DFT results

1. Sc4SeS2(10-17) surface in R-3m, outermost layer Sc, subsurface S: r²SCAN Δz of surface Sc (positive away from the slab center) -0.35 Å
2. Mn5Sn7(101) surface in I4mm, outermost layer 2 Sn, subsurface Sn: r²SCAN WF 4.44 eV
3. Ba2TiIrO6(111) surface in Fm-3m, outermost layer half a plane of Ir, subsurface BaO3: r²SCAN surface energy per unit area 1.48 J m⁻²
4. AgGaGeSe4(100) surface in I-4, outermost layer half a plane of Se, subsurface half a plane of Se and AgGaGe: r²SCAN+rVV10 Δz of surface Se (positive away from the slab center) 0.17 Å
5. LiScF4(101) surface in I41/a, outermost layer F, subsurface F, Li and F: r²SCAN Δz of surface F (positive away from the slab center) -0.97 Å
6. ErTiSi(001) surface in P4/nmm, outermost layer Er, subsurface Si: r²SCAN direction-averaged surface stress (tensile positive) 1.4 N/m
7. InGa2N3(310) surface in Cmc21, outermost layer InGa2N2, subsurface N: r²SCAN position of filled surface states above the valence band edge 0.10 eV, onset of empty surface states below the bulk CB edge 0.11 eV, direction-averaged surface stress (tensile positive) -1.2 N/m
8. GdAl0.125Ti0.875O3 in Pnma, random substitutional alloy: r²SCAN+U mean abs. μ_spin in Gd spheres 6.83 Bohr magnetons, mean abs. μ_spin in Ti spheres 0.66 Bohr magnetons